According to HSE06 ΔSCF on r2SCAN geometries, an O atom (neighbours Zn at 1.93 Å (which has 4 O), Zn at 1.96 Å (5 O), In at 2.01 Å (5 O), Zn at 2.07 Å (5 O)) in amorphous In-Zn mixed oxide with a molar In-to-Zn ratio of 2:1 (defect-free, melt-quenched sample 2) (remark: not checked against measurements; a learned potential made the glass) has an EB(O 1s) − ⟨EB(O 1s, defect-free film)⟩ of -0.11 eV.

According to HSE06, a substitutional P impurity at the F site (P(F)) in rhombohedral yttrium oxyfluoride (Δμi = 0 for all elements, relative to the elemental phases) (remark: not checked against measurements) has a defect formation enthalpy with the Fermi energy at midgap of 9.30 eV, an equilibrium charge state for a mid-gap Fermi level of 2 e, a defect formation energy at the valence band maximum (q = +4) of -3.87 eV, a defect formation energy at the valence band maximum (q = +2) of 2.67 eV, a defect formation energy at the valence band maximum (q = 0) of 9.78 eV and a defect formation energy at the valence band maximum (q = -1) of 13.90 eV.

According to transition-state theory on CCSD(T)//PBE0-D3(BJ) with Lindemann falloff, the gas-phase reaction Cu(Me-amd) → CuH + CH3NC(CH3)NCH2 (Me-amd: N,N'-dimethylacetamidinate) (remark: the same calculation in ωB97M-V missed its lab check on main-group rates; the saddle lies below the separated products) has a log10 of an upper bound on the rate constant in s⁻¹ at 300 °C, in 100 Pa of N2 of 1.9.

According to r2SCAN+rVV10//rev-vdW-DF2, H transfer from HCOOH* to Me-amd* to form HMe-amd* and HCOO* on Ir(111) (HMe-amd: N,N'-dimethylacetamidine, Me-amd: N,N'-dimethylacetamidinate) (remark: the same calculation in rev-vdW-DF2 missed its lab check) has a barrier height from the separately adsorbed reactants of 0.40 eV.

According to r2SCAN+rVV10, the reaction PH3(g) + H* → PH2* + H2(g) (exchange with a surface group; the two bonds swap partners) at a surface Ge atom on H-covered Ge(111) (1.25 nm² cell) has a zero-point vibrational contribution to the activation energy out of the adsorbed precursor state of -0.08 eV, a zero-point energy correction to the transition-state energy relative to the separated reactants of -0.05 eV, a ΔZPE_ads before reaction of 0.03 eV and a change in the reaction energy on including ZPE, for separated reactants going to separated products of -0.10 eV.

At the transition-state theory on r2SCAN+rVV10 level, the reaction O-H* + GeH4 → O-GeH3* + H2 on amorphous SiO2 with 4.1 OH per nm² (1.45 nm² cell, gas at 10 Pa) (remark: this method missed its lab check on sticking probabilities; one patch of a glass that a learned potential made; the adsorbed and transition states count from slightly different forms of the surface; the slab has a lower form) shows a log10(r_net / s⁻¹) per site at 150 °C, competing reactions neglected of -15.7, a log10(r_net / s⁻¹) per site at 250 °C, competing reactions neglected of -12.5, a log10(r_net / s⁻¹) per site at 350 °C, competing reactions neglected of -10.3 and a log10(r_net / s⁻¹) per site at 450 °C, competing reactions neglected of -8.6.

According to ωB97M-V without VV10//ωB97X-D3(BJ), gaseous ZrCl2(OEt) (name: dichloro(ethoxo)zirconium) (remark: not checked against measurements) has a mean static electronic polarisability of 15.6 Å^3.

According to HSE06 on r2SCAN geometries, an O atom (bonded to 2 In and 2 Zn; 3.84 Å from the defect) at an O vacancy holding two H (charge +2; as one H on metal and a hydroxyl; the missing O was bonded to 2 Ga and 1 Zn; nearest metals Ga at 1.9 Å, Ga at 1.9 Å, Zn at 2.6 Å, In at 3.6 Å and Ga at 3.8 Å) in InGaZnO4 (amorphous, low density, 5.24 g/cm³) (remark: such values missed their lab check; a learned potential made the glass) has a NQCC C_Q for ¹⁷O of -1.42 MHz.

At the ωB97M-V//ωB97X-D3(BJ) level, gaseous PH(iPr) (name: hydrido(isopropyl)phosphorus) shows a change in cation energy upon geometry optimization from the neutral structure (cation rearranges) of -0.82 eV and a negative-ion energy change on relaxing from the neutral's geometry of -0.05 eV.

According to rev-vdW-DF2, a single Zn-for-Ni substitution 3.8 Å under the terminating Si plane of NiSi2(111) (remark: this method missed its lab check on pure metals) has a substitution energy of Zn for Ni relative to solid Zn and ferromagnetic bulk Ni of 2.94 eV.

At the PBEsol (partly with r2SCAN force constants) + T-matrix and Boltzmann transport level, S on C's site in C (space group Fd-3m) (charge +1, 1 unpaired electron, no free-carrier scattering, 1e20 defects/cm³) (remark: the same calculation in r2SCAN missed its lab check on dopants that give free carriers; leaves out scattering by the defect's spin or reorientation; from a small supercell, whose images affect the defect strongly; the force constants are rough) shows a drop in κ_lat at room temperature of 77 % and a thermal resistivity increment ΔW (300 K) of 1.5 m K/kW.

According to HSE06-D3(BJ)//r2SCAN+rVV10, the reaction SiH2Cl2(g) → SiHCl2* + H* (dissociative adsorption; SiHCl2 goes to the Si atom and H to the Ga atom) at the two atoms of one dimer (bare Si and bare Ga) on clean Si(001)-(2×1) (periodic surface cell, 2.36 nm²) (remark: r2SCAN+rVV10 missed its lab check on barriers) has a forward reaction barrier from the adsorbed state of 0.77 eV, a transition-state energy relative to the separated reactants of 0.09 eV, a reverse barrier height Eb,rev of 1.75 eV and a ΔE‡_overall, largest rise from any state to a subsequent one of 0.77 eV.

At the PBEsol ΔSCF on r2SCAN+rVV10 geometries level, an O atom (bonded to H and C; donating an H bond to F) of intact adsorbed acetylacetone (enol) on amorphous Al2O3 surface at a coverage of 7.2 F atoms per nm² (adsorption density 0.90 nm⁻²) (remark: its lab check passed, but had no case like this; one small patch, and a learned potential made the glass; the surface is metastable, as it has a lower form) shows an EB(O 1s) (adsorbate-free surface E_vac = 0, calibrated to one experimental line) of 539.77 eV and a ΔEB(O 1s) relative to the substrate line of 2.03 eV.

At the HSE06 level, a vacancy of B next to interstitial H in cubic BAs (space group F-43m) (in its lowest form at each charge) (remark: not checked against measurements) shows a thermodynamic transition level ε(0/-1) relative to the valence band maximum at a hydrostatic volumetric strain of -1.5% of 0.625 eV, a thermodynamic transition level ε(0/-1) relative to the valence band maximum at a hydrostatic volumetric strain of +1.5% of 0.674 eV, a (0/-1) transition level above the valence band maximum under -2% biaxial (001) in-plane strain, for the lowest-energy orientation of 0.388 eV, a defect level E(0/-1) − Ev in the most stable orientation, uniaxially stressed along [110] to -1% strain of 0.532 eV and a defect level E(0/-1) − Ev in the most stable orientation, uniaxially stressed along [110] to +1% strain of 0.622 eV.

According to r2SCAN+rVV10, an N atom (in C8H25N4Sn; bonded to 2 C and Sn, and to Hf of the surface) of reacted Sn(NMe2)4 (turned into C8H25N4Sn (with H from the slab, on Hf and O)) on amorphous HfO2 bearing 6.7 OH groups per square nanometer (adsorption density 0.84 nm⁻²) (remark: one small patch, and a learned potential made the glass; other products may be lower) has a d_min(N–C) of 1.47 angstrom, a d_max(N–C) of 1.48 angstrom, a N–Sn bond length of 2.21 angstrom, a bond length between adsorbate N and surface Hf of 2.44 angstrom and a Δz above the uppermost heavy atom of the adsorbate-free surface of -0.7 angstrom.

At the RPBE ΔSCF on r2SCAN+rVV10 geometries level, a C atom (in C8H10O2Ru; bonded to 3 C and Ru; one of 2 alike) of reacted tricarbonyl(2,3-dimethylbutadiene)ruthenium (split into C8H10O2Ru (on Al and Ru) and CO (on Ru)) on RuAl(110) (clean surface) (adsorption density 1.00 nm⁻²) (remark: not checked against measurements; other products may be lower; a charge-transfer final state, so the main line may lie higher) shows a core-level C 1s binding-energy shift (relative to C bonded to 3 C and Ru in gaseous Ru(dmbd)(CO)3, after adding the adsorbate-free surface's work function) of -1.96 eV.

According to r2SCAN, H at the Σ13 (431)[-111] symmetric tilt grain boundary in fcc Cu (0.98 nm² per solute atom) (remark: not checked against measurements) has a segregation energy of the interstitial solute to the free surface, referenced to an interstitial site in bulk Cu, most favourable site on either fracture surface (negative favours segregation) of -0.79 eV.

According to r2SCAN+rVV10, Ba2ZrO4 in the Ruddlesden-Popper structure ((001) film coherently strained by +2% in plane, P42/ncm, undistorted RP cell frame with a ≤ b) (remark: not checked against measurements) has an a of 4.266 angstrom, a cell parameter along the b axis of 4.266 angstrom, a c-axis length of 13.251 angstrom, a volume per formula unit of 120.58 Å^3 and a ⟨B–X–B⟩ angle (B = octahedral cation, X = bridging anion) of 178.0 °.

According to ωB97M-V//ωB97X-D3(BJ), the gas-phase dissociative electron attachment e⁻ + GaMeBr2 → GaBr2⁻ + CH3 (remark: not checked against measurements) has a thermodynamic threshold energy at 0 K of -0.06 eV.

According to B2GP-PLYP-D3(BJ)//ωB97X-D3(BJ), gaseous SiMe(vinyl) (name: methyl(vinyl)silicon) (remark: not checked against measurements) has a vertical ionisation energy (VIE) of 8.08 eV, an adiabatic IP of 7.59 eV, an EA_vert of 0.47 eV, an electron affinity E(optimized neutral) − E(optimized anion) of 0.68 eV and a negative-ion vertical detachment energy of 0.79 eV.

At the ωB97M-V//ωB97X-D3(BJ) level, the ligand redistribution TaF5(g) + Si2H6(g) → TaHF4(g) + SiH3SiH2F(g) shows an Eckart tunnelling correction κ for the highest-energy TS at 100 °C of 1, an Eckart tunnelling correction κ for the highest-energy TS at 200 °C of 1, an Eckart tunnelling correction κ for the highest-energy TS at 300 °C of 1 and an Eckart tunnelling correction κ for the highest-energy TS at 400 °C of 1.

At the r2SCAN+rVV10 level, single Ir atom on freestanding monolayer 1H-MoTe2 with a V_Mo defect (at its adsorption site) shows an atoms-in-molecules (AIM) charge on Ir of -0.43 e, a local magnetic moment on the Ir atom from Hirshfeld partitioning of 0.01 μB, a total spin moment of the cell of 1 μB and a shortest iridium–tellurium distance of 2.45 angstrom.

At the r2SCAN level, a Ga atom (bonded to 4 O; 3.43 Å from the defect) at interstitial H (charge -1; as a hydroxyl; nearest metals Ga at 2.7 Å, In at 2.7 Å, In at 2.8 Å, In at 2.9 Å and In at 3.1 Å) in amorphous In-Ga-Zn oxide (In:Ga:Zn = 2:2:1) (remark: such values missed their lab check; a learned potential made the glass; metals trap two of the electrons, and in HSE06 such forms are almost never as stable as charge +1) shows a nuclear quadrupole coupling constant C_Q of ⁷¹Ga of -14.0 MHz and a η (EFG) of 0.06.

At the r2SCAN+rVV10 level, the coincidence interface of IrAl(110) with O-terminated α-quartz SiO2(0001) (domain-matched at 10:6 surface unit cells, 0° twist, SiO2 carrying strains of 1.4% and -0.6%) (remark: not checked against measurements; an idealized interface; a lower structure may exist; the partner has distorted; the bare oxygen-rich face may have a lower form) shows a Wcl inside IrAl (interfacial IrAl layer stays attached) of 4.3 J/m².

According to r2SCAN + Landauer transport, the W-doped (21-31) twin boundary in hcp Ru (substituted for Ru, areal solute concentration 1.07 atoms/nm²) (remark: this method missed its lab check on pure metals' clean boundaries; may not be converged) has an additional specific resistance due to the solute of 0.024 fΩ m², a RA of 0.792 fΩ m², a mean probability of electron backscattering at the interface of 54.6 % and a specific Landauer conductance (per unit area) of 0.6895 ×10¹⁵ S/m².

According to LAK on r2SCAN geometries, an In atom (bonded to 5 O; to 6 O without the defect; 2.65 Å from the defect) at an O vacancy (charge 0; the missing O was bonded to 2 In and 2 Ga; nearest metals Ga at 1.8 Å, In at 1.9 Å, Ga at 2.2 Å, In at 2.7 Å and Ga at 3.3 Å) in amorphous In-Ga oxide (In:Ga = 3:1) (remark: such values missed their lab check, which had only other elements; a learned potential made the glass; it may ionize in a larger cell) has a C_Q(¹¹⁵In) of 259 MHz.

According to r2SCAN+rVV10//rev-vdW-DF2, the reaction CH2NH2* → CH2NH* + H* on Si-terminated CoSi2(111) (remark: not checked against measurements) has a ΔE of reaction with adsorbates at infinite separation of -0.38 eV.

According to B2GP-PLYP-D3(BJ)//ωB97X-D3(BJ), the gas-phase ion-pair formation e⁻ + SnF4(PMe3) → SnF4⁻ + PMe3⁺ + e⁻ (remark: not checked against measurements) has a thermodynamic threshold energy at 0 K of 6.72 eV.

According to r2SCAN + harmonic transition-state theory, an extra O atom in amorphous TiSi (mean over cells, no tunneling) (remark: not checked against measurements; a site's energy may be too low, if the glass itself settled; a most stable site has a host atom moved to another place, and a lower one may have been missed; for H in metallic glasses such barriers are mostly above the measured ones; a learned potential made the glass; may be off by several orders of magnitude) has a log₁₀ D (D in m²/s) at 25 °C of -40.9, a log₁₀ D (D in m²/s) at 100 °C of -34.0 and a log₁₀ D (D in m²/s) at 400 °C of -21.8.

According to PBEsol on r2SCAN geometries, interstitially incorporated W in amorphous Ru50Ta50 (relaxation started from the biggest holes in the network, averaged over sites) (remark: the same calculation in r2SCAN missed its lab check; a learned potential made the glass; some hops end in hardly any well; single hops understate the barrier to diffusion) has an energy barrier of the most facile single hop of 1.65 eV.

According to ωB97M-V//ωB97X-D3(BJ), the gas-phase dissociation Sn(OH)(Me-amd)⁺ → Sn(Me-amd) + OH⁺ (Me-amd: N,N'-dimethylacetamidinato) (remark: not checked against measurements) has a dissociation energy D_0 of 9.49 eV.

At the HSE06 level, lanthanum-doped wurtzite ZnO (12.5% of the cation sites) with 6.25% compensating cation vacancies (zero pressure, one Zn39La6O48 SQS) (remark: not checked against measurements) shows an ε⊥(0) relative to c at fixed strain of 11.60 and a c-axis static dielectric constant, strain-clamped of 12.01.